Calculated properties

Crystal & System & Theory & Remark & Smallest bond length d(S–Zn) [angstrom] & Largest bond length d(S–Zn) [angstrom] & H···A distance as acceptor A in S–H···A [angstrom] & H···A distance as acceptor A in N–H···A [angstrom] \\
\hline
zinc-blende ZnS(110), with one H2S for each top Zn, a third of them split into SH and H & surface S atom (bonded to 3 Zn; accepting an H bond from N, accepting an H bond from S; 2.0 Å below the adsorbate-free surface's top heavy atom) beside reacted NH3 (turned into NH4 (with H from the slab, with no bond to the surface)), coverage 0.82 per nm² & r2SCAN+rVV10 & the surface is metastable, as it has a lower form; other products may be lower & 2.29 & 2.37 & 2.39 & 2.08 \\